Crystal & System & Method & Remark & Result \\
\hline
reaction Mo(C6H6)2* → Mo(cyclo[CCHCHCHCHCH])(C6H6)* + H* on Mo(110) precovered with 4.6 O per nm² & supercell area of 1.75 nm² & optB88-vdW//rev-vdW-DF2 & the same calculation in rev-vdW-DF2 missed its lab check on clean surfaces' barriers & E$_{a}$ from the adsorbed reactant 0.76 eV; ΔE$_{a}$,app (covered − clean), with gas-phase reference states 0.20 eV \\
CHCHC(a) → CHC(a) + CH(a) on the rhodium (111) surface & - & optB88-vdW//rev-vdW-DF2 & the same calculation in rev-vdW-DF2 missed its lab check & E$_{a}$ from the adsorbed reactant 1.17 eV \\
reaction Si2* → 2 Si* on Si-terminated IrSi(011) (axes b < a < c) & - & r2SCAN+rVV10//rev-vdW-DF2 & the same calculation in rev-vdW-DF2 missed its lab check & E$_{a}$ from the adsorbed reactant 0.26 eV \\
CH$_{3}$O(ads) → HCHO(ads) + H(ads) on IrAl(110) with mixed Al/Ir termination & - & rev-vdW-DF2 & this method missed its lab check & E$_{a}$ from the adsorbed reactant 0.95 eV \\
the reaction Al(C2H5)I* → Al(C2H5)* + I* on Al/Sc-terminated Al3Sc(111) & - & RPBE//rev-vdW-DF2 & - & E$_{a}$ from the adsorbed reactant 0.04 eV \\
elementary step Ni(cyclo-CCHCHCHCH)(NO)* → Ni(NO)* + cyclo-CCHCHCHCH* on NiAl(110) (Al/Ni-terminated) & - & rev-vdW-DF2 & this method missed its lab check; the barrier may be too low, as DFT didn't follow the whole path; DFT didn't follow the whole path & E$_{a}$ from the adsorbed reactant 1.56 eV \\
elementary step NH$_{2}$* → NH* + H* on NH-precovered Ir(111) (5.8 NH/nm²) & supercell area of 1.03 nm² & optB88-vdW//rev-vdW-DF2 & the same calculation in rev-vdW-DF2 missed its lab check on clean surfaces' barriers & E$_{a}$ from the adsorbed reactant 1.26 eV; activation energy of the reverse reaction from the separately adsorbed products 1.22 eV; ΔE$_{a}$,app (covered − clean), with gas-phase reference states 0.84 eV \\
reaction Mo((CH3)3CNH)((CH3)3CN)(NH2)* → Mo((CH3)3CN)(NH2)* + (CH3)3CNH* on Mo/N-terminated β-Mo2N(001) & - & optB88-vdW//rev-vdW-DF2 & the same calculation in rev-vdW-DF2 missed its lab check; the program warned about an electronic state & E$_{a}$ from the adsorbed reactant 0.56 eV \\
BHN(C(CH$_{3}$)(NCH$_{3}$))(CH$_{3}$)* → BN(C(CH$_{3}$)(NCH$_{3}$))(CH$_{3}$)* + H* on the Ru(10$\bar{1}$5) surface & - & r2SCAN+rVV10//rev-vdW-DF2 & the same calculation in rev-vdW-DF2 missed its lab check; a bond is so stretched that an adsorbate may be little more than its pieces & E$_{a}$ from the adsorbed reactant 0.02 eV \\
CHNH* → HCN* + H* on W(110) & - & r2SCAN+rVV10//rev-vdW-DF2 & the same calculation in rev-vdW-DF2 missed its lab check & E$_{a}$ from the adsorbed reactant 1.07 eV \\
SiClN(CH$_{3}$)$_{2}$* fragmentation step giving N(CH$_{3}$)$_{2}$* + SiCl* on a NiSi(111) slab with an Ni/Si mixed termination & - & rev-vdW-DF2 & this method missed its lab check; the surface itself rearranges; the saddle has no imaginary mode on a rigid slab; the barrier may be too low, as DFT didn't follow the whole path & E$_{a}$ from the adsorbed reactant 0.43 eV \\
reaction AlCpI2* → AlI2* + (Cp)* on Al/Co-terminated CoAl(110) & - & RPBE//rev-vdW-DF2 & a bond is so stretched that an adsorbate may be little more than its pieces; close to its periodic image, so may depend on the cell's size; the barrier may be far too high, as the path may not begin at the reactant's lowest pose; only an estimate, as no saddle converged & E$_{a}$ from the adsorbed reactant 0.43 eV \\
SiHCl* -> SiCl* + H* on δ-Ni$_{2}$Si(100) with Ni termination, in the b < a < c setting & - & RPBE//rev-vdW-DF2 & - & E$_{a}$ from the adsorbed reactant 0.21 eV \\
formation of Ta(NH$_{2}$)* and (CH$_{3}$)$_{3}$CN* from Ta((CH$_{3}$)$_{3}$CN)(NH$_{2}$)* on the N-terminated (10$\bar{1}$1) facet of ε-phase TaN & - & RPBE//rev-vdW-DF2 & - & E$_{a}$ from the adsorbed reactant 1.20 eV \\
the reaction C2H4* → 2 CH2* on Si-terminated C54-TiSi2(111) & - & RPBE//rev-vdW-DF2 & - & E$_{a}$ from the adsorbed reactant 1.17 eV; transition-state energy referenced to the vapor-phase reactant 1.04 eV \\
elementary step Ru(PF$_{3}$)$_{2}$* → Ru(PF$_{3}$)* + PF$_{3}$* on the Ru/Si-terminated (110) surface of RuSi in the CsCl structure type & - & r2SCAN+rVV10//rev-vdW-DF2 & the same calculation in rev-vdW-DF2 missed its lab check; an earlier saddle may be higher & E$_{a}$ from the adsorbed reactant 1.45 eV \\
CHC(O)CF$_{2}$O* → CHC(O)CFO* + F* on Cu(111) & - & optB88-vdW//rev-vdW-DF2 & the same calculation in rev-vdW-DF2 missed its lab check & E$_{a}$ from the adsorbed reactant 0.12 eV \\
dissociation of adsorbed HN(CH$_{3}$)$_{2}$ into N(CH$_{3}$)$_{2}$* and H* on Si-terminated Mo$_{3}$Si(110) & - & r2SCAN+rVV10//rev-vdW-DF2 & the same calculation in rev-vdW-DF2 missed its lab check & E$_{a}$ from the adsorbed reactant 1.23 eV; transition-state energy referenced to the vapor-phase reactant -0.07 eV \\
SiIOC(CH$_{3}$)(CHC(CH$_{3}$)(O))(ads) → SiOC(CH$_{3}$)(CHC(CH$_{3}$)(O))(ads) + I(ads) on CoSi$_{2}$(111) (Si-terminated) & - & rev-vdW-DF2 & this method missed its lab check & E$_{a}$ from the adsorbed reactant 0.60 eV \\
the reaction HCHO* → HCO* + H* on N/Ti-terminated TiN(100) & - & RPBE//rev-vdW-DF2 & - & E$_{a}$ from the adsorbed reactant 1.39 eV; transition-state energy referenced to the vapor-phase reactant 0.70 eV \\
the reaction CNH* → NH* + C* on Al-terminated θ-CuAl2(001) & - & rev-vdW-DF2 & this method missed its lab check & E$_{a}$ from the adsorbed reactant 0.99 eV \\
dissociation of adsorbed Ta(CH$_{3}$)$_{2}$Cl into adsorbed Ta(CH$_{3}$)Cl and CH$_{3}$ on the Al-terminated Al$_{3}$Ta(110) surface & - & r2SCAN+rVV10//rev-vdW-DF2 & the same calculation in rev-vdW-DF2 missed its lab check; the saddle is mainly another motion than the bond's breaking & E$_{a}$ from the adsorbed reactant 0.63 eV \\
dissociation of adsorbed RuH(PF$_{3}$)$_{2}$ into adsorbed RuH(PF$_{3}$) and PF$_{3}$ on the Al-terminated RuAl(100) surface & - & rev-vdW-DF2 & this method missed its lab check; only an estimate, as no saddle converged & E$_{a}$ from the adsorbed reactant 1.99 eV \\
reaction cyclo[CH(SiH3)CHCHCHCH]* → cyclo[CH(SiH2)CHCHCHCH]* + H* on Si-terminated hexagonal MoSi2(10-11) & - & optB88-vdW//rev-vdW-DF2 & the same calculation in rev-vdW-DF2 missed its lab check; the saddle is mainly another motion than the bond's breaking & E$_{a}$ from the adsorbed reactant 0.69 eV; transition-state energy referenced to the vapor-phase reactant -0.52 eV \\